| Crystal | Functional | Remark | Desorption rate constant at 200 °C, log10(k/s⁻¹) | Desorption rate constant at 300 °C, log10(k/s⁻¹) | Desorption rate constant at 400 °C, log10(k/s⁻¹) |
|---|---|---|---|---|---|
| BHCl2/Mo(110) | detailed balance with unit sticking on optB88-vdW//rev-vdW-DF2 | the same calculation in rev-vdW-DF2 missed its lab check on binding energies | -7.0 | -2.8 | 0.1 |
| CH2CHCHCO adsorbed on Ru(0001) | detailed balance with unit sticking on optB88-vdW//rev-vdW-DF2 | the same calculation in rev-vdW-DF2 missed its lab check on binding energies | -14.1 | -8.3 | -4.2 |
| surface-bound MoF3 on silicon-terminated tetragonal MoSi2(112) | detailed balance with unit sticking on optB88-vdW//rev-vdW-DF2 | the same calculation in rev-vdW-DF2 missed its lab check on binding energies | -17.3 | -11.1 | -6.8 |